Zn3LaAl8 (space group P3m1), on the lattice of Mg3LaAl8 | r2SCAN+SOC | density of states within about 0.4 eV of the Fermi level 0.429 states/eV per atom
RbSiH$_2$ (space group C2, no. 5), biaxial ε$_∥$ = +2%, (100) plane | PBEsol | energy relative to the unstrained cell 1.102 meV/atom | mean in-plane stress, positive in tension 0.378 GPa
Ru$_2$CuPtO$_8$ (ruthenium copper platinum oxide) (space group Immm, no. 71), biaxial ε$_∥$ = -1%, (100) plane | PET-OMat-S (machine-learned potential) | volume 11 Å³ per atom
Al$_2$Ga$_3$P$_2$Sb$_3$ (space group R3m, no. 160) | SCAN+rVV10 | hole mass (harmonic mean over directions) 0.129 m_e
Rb2NaRhF6 (space group Fm-3m) | PET-OMAD-S (machine-learned potential) | longitudinal speed of sound in a polycrystal 4.040 km/s | transverse speed of sound in a polycrystal 2.262 km/s | elastic Debye temperature 302.1 K
Hf2WNi (space group P4/mmm), on the lattice of Ti2WNi | r2SCAN (remark: without LO-TO splitting) | top optical phonon 221 cm⁻¹
orthorhombic Sb$_2$Se$_3$ (space group Pnma, no. 62), biaxial ε$_∥$ = -2%, (010) plane | r2SCAN+D3(BJ) | calculated smallest direct gap 1.060 eV [measured: unstrained Sb2Se3 (orthorhombic, Pnma): smallest direct gap 1.17 eV (298 K)]
Ga4As2BiP (space group I-4), +0.8% biaxial strain in the (110) plane | HSE06 | calculated band gap 0.6 eV